{"formula": "BaSr2Mg6N6", "sg": "P-31m", "xc": "mBEEF", "me* [m_0]": 0.54}
{"formula": "Fe2Pd7", "sg": "Fmmm", "xc": "GGA-PBEsol", "bulk elastic modulus [GPa]": 196}
{"formula": "TaMo7", "sg": "Cmmm", "xc": "vdW-DF2", "calculated E_gap [eV]": 0.00}
{"formula": "ordered Cd0.25Mg0.75S", "sg": "R-3m", "xc": "r²SCAN", "calculated Eg (direct) [eV]": 2.841}
{"formula": "MoRu4Al3", "sg": "P4/mmm", "xc": "SevenNet-0 (machine-learned potential)", "volume per atom [A^3/atom]": 13.9}
{"formula": "MnGa", "sg": "Pm-3m", "xc": "r²SCAN", "remark": "without LO-TO splitting", "highest Γ-point phonon frequency [cm^-1]": 208}
{"formula": "Mg2SnGeO6", "sg": "R3", "xc": "GGA-PBEsol", "formation energy from the elements [eV atom⁻¹]": -2.18}
{"formula": "HgHI", "sg": "P1", "xc": "PET-OMAD-S+D3(BJ) (machine-learned potential)", "volume per atom [A^3/atom]": 25.9}
{"formula": "LaNi4Zn", "sg": "Cmmm", "xc": "r²SCAN", "remark": "without LO-TO splitting", "highest Γ-point phonon frequency [cm^-1]": 276}
{"formula": "Co2AlSi", "sg": "Immm", "xc": "LDA", "net magnetic moment μ [Bohr magnetons per atom]": 0.22}
{"formula": "La4Pt2Zn3Ag3", "sg": "Fmm2", "xc": "GGA-PBEsol", "DOS within ~0.4 eV of EF [states/eV per atom]": 0.683}
{"formula": "HgZn2S3", "sg": "Imm2", "xc": "PET-OMAD-S+D3(BJ) (machine-learned potential)", "formation energy from the elements [eV atom⁻¹]": -0.65}
{"formula": "HgAlSeI", "sg": "P3m1", "xc": "HSE", "formation energy from the elements [eV atom⁻¹]": -0.65}
{"formula": "B2 CoGa", "sg": "Pm-3m", "case": "+3% biaxial strain in the (111) plane", "xc": "HSE", "remark": "without LO-TO splitting", "highest Γ-point phonon frequency [cm^-1]": 260}
{"formula": "CoNiTe2O2", "sg": "P4mm", "xc": "OFR2", "volume per atom [A^3/atom]": 17.4}
{"formula": "spinel CdIn2O4", "case": "+2.4% biaxial strain in the (111) plane", "xc": "r²SCAN", "lowest optical-branch frequency at the BZ center (negative for an imaginary mode) [cm^-1]": 85.06}
{"formula": "Mg2HgZnSe4", "sg": "P-4m2", "xc": "GGA-PBEsol", "Debye temperature ΘD from the average sound velocity [K]": 205.7}
{"formula": "SrMgZn2HF7", "sg": "Amm2", "xc": "HSE", "formation energy from the elements [eV atom⁻¹]": -2.74}
{"formula": "CuSnBi", "sg": "F-43m", "xc": "r²SCAN", "remark": "without LO-TO splitting", "highest Γ-point phonon frequency [cm^-1]": 105}
{"formula": "Fr6H2BrCl3", "sg": "Cm", "case": "+3% biaxial strain in the (100) plane", "xc": "HISS", "volume per atom [A^3/atom]": 43.9}
{"formula": "Cd2Zn3SSe4", "sg": "R3m", "xc": "PET-OMat-S+D3(BJ) (machine-learned potential)", "c44 [GPa]": 18.07, "Poisson's ratio (Hill)": 0.338, "polycrystalline longitudinal elastic wave velocity vl [km s⁻¹]": 4.059, "speed of sound (shear waves, polycrystal) [km s⁻¹]": 2.010, "Debye temperature ΘD from the average sound velocity [K]": 231.9}
{"formula": "ordered Ta0.5Nb2.5In", "sg": "I4/mmm", "xc": "GGA-PBEsol", "c33 [GPa]": 199.4, "c44 [GPa]": 77.26, "Poisson's ratio (Hill)": 0.317, "polycrystalline longitudinal elastic wave velocity vl [km s⁻¹]": 4.982, "speed of sound (shear waves, polycrystal) [km s⁻¹]": 2.579, "Debye temperature ΘD from the average sound velocity [K]": 325.8}
{"formula": "BeCdSe2", "sg": "Cm", "xc": "GGA-PBEsol", "volume per atom [A^3/atom]": 21.8}
{"formula": "Ga3AlN3As", "sg": "Cm", "xc": "GGA-PBEsol", "lowest optical-branch frequency at the BZ center (negative for an imaginary mode) [cm^-1]": 72.12}